Simulation summary

Crystal; Space group; Method; Result
Y5Ag2Si2; #64; DFT (r2SCAN); "plasma frequency ω_p 2.23 eV; v_F,rms 2.57 ×10⁵ m/s; ρ_0 × λ 28.0 ×10⁻¹⁶ Ω m²; min. plasma freq. 1.47 eV; maximum Drude plasma frequency 2.72 eV; ρλ along the most favorable axis 19.8 ×10⁻¹⁶ Ω m²"
LiRu3O8; P21/c; hybrid DFT (HSE06); calculated minimum vertical gap between the valence and conduction bands 1.56 eV